{"compound": "CH2-bridged OSG (SiCOH) with CH2 at 25% of the bridging sites (modeled as Si32C16O48H32)", "system": "reaction Si-C + H2S → Si-SH + H-C of one molecule with one Si-C bond, at a typical Si–C linkage of 1.85 Å, target Si bonded to 2 O and 2 C, leaving C to 2 H and 2 Si, with Si–C–X angles of 110°, 110° and 111°", "method": "r²SCAN+rVV10", "remark": "not checked against measurements; the glass is a bond-switching model", "relative energy ΔE of the reactant complex (free gas + empty glass = 0) [eV]": -0.59}
{"compound": "amorphous Zn2SiO4", "system": "reaction Zn-O + HF → Zn-F + H-O of one molecule with one Zn-O bond, at one 1.95 Å bond picked as typical, with the attacked Zn bonded to 4 O, and the leaving O to 1 Si and 2 Zn at angles of 109° and 135° to the bond", "method": "r²SCAN on r²SCAN+rVV10 geometries", "remark": "not checked against measurements; a learned potential made the glass; the search is unsure in glasses with a metal", "relative energy ΔE of the reactant complex (free gas + empty glass = 0) [eV]": -0.21}
{"compound": "porous carbon-doped oxide (SiCOH) with a methyl-to-silicon ratio of 2:3 (Si27C18O45H54 supercell)", "system": "reaction Si-O + H2S → Si-SH + H-O of one molecule with one Si-O bond, for a single site chosen for its low-energy product, bond length 1.63 Å, the Si under attack bound to 3 O and 1 C and the departing O to 2 Si at 151° to that bond", "method": "PBE0-D3(BJ) on r²SCAN+rVV10 geometries", "remark": "not checked against measurements; the glass is a bond-switching model", "relative energy ΔE of the reactant complex (free gas + empty glass = 0) [eV]": -0.43}
{"compound": "Ta2O5 in the amorphous state", "system": "reaction Ta-O + HCl → Ta-Cl + H-O of one molecule with one Ta-O bond, one bond selected for low E_TS, r = 2.01 Å, CN(attacked Ta) = 5 O, CN(leaving O) = 3 Ta, θ(Ta–O–Ta) = 100° and 141° relative to the bond", "method": "PBE0-D3(BJ) on r²SCAN+rVV10 geometries", "remark": "not checked against measurements; a learned potential made the glass; the search is unsure in glasses with a metal", "relative energy ΔE of the reactant complex (free gas + empty glass = 0) [eV]": 0.09}
{"compound": "a-SiOCN (11 at.% H, Si40O40N18C10H14 supercell)", "system": "reaction Si-N + H2S → Si-SH + H-N of one molecule with one Si-N bond, at one 1.75 Å Si–N bond selected for a low-energy product, attacked Si coordinated by 2 O and 2 N, leaving N by 3 Si at 125° and 126° to that bond", "method": "PBE0-D3(BJ) on r²SCAN+rVV10 geometries", "remark": "not checked against measurements; the glass is a bond-switching model", "relative energy ΔE of the reactant complex (free gas + empty glass = 0) [eV]": -0.63}
{"compound": "methylated silica glass (SiCOH) with three Si atoms per methyl group (simulation cell Si30C10O55H30)", "system": "reaction Si-CH3 + H2S → Si-SH + CH4 of one molecule with one Si-CH3 bond, at a typical Si–C linkage of 1.84 Å, target Si bonded to 3 O and 1 C, leaving C to 3 H and 1 Si, with Si–C–X angles of 110°, 111° and 111°", "method": "r²SCAN+rVV10", "remark": "not checked against measurements; the glass is a bond-switching model", "relative energy ΔE of the reactant complex (free gas + empty glass = 0) [eV]": -0.36}
{"compound": "organosilicate glass (SiCOH) with one methyl group to each Si (modelled as Si22C22O33H66)", "system": "reaction Si-CH3 + HBr → Si-Br + CH4 of one molecule with one Si-CH3 bond, at one 1.84 Å bond picked as typical, with the attacked Si bonded to O at 1.63, O at 1.63, O at 1.63 and C at 1.84 Å, and the leaving C to 3 H and 1 Si at angles of 111°, 111° and 111° to the bond", "method": "r²SCAN on r²SCAN+rVV10 geometries", "remark": "not checked against measurements; the glass is a bond-switching model", "relative energy ΔE of the reactant complex (free gas + empty glass = 0) [eV]": 0.14}
{"compound": "amorphous Si4O5N2", "system": "reaction Si-O + H2 → Si-H + H-O of one molecule with one Si-O bond, at one 1.65 Å bond picked as typical, with the attacked Si bonded to 2 O and 2 N, and the leaving O to 2 Si at an angle of 139° to the bond", "method": "PBE0-D3(BJ) on r²SCAN+rVV10 geometries", "remark": "not checked against measurements; a learned potential made the glass", "relative energy ΔE of the reactant complex (free gas + empty glass = 0) [eV]": 0.10}